First-principles data

Within EAM (force field), TiAg₃ (Pm-3m) is found to have a volume of 17.3 Å3/atom.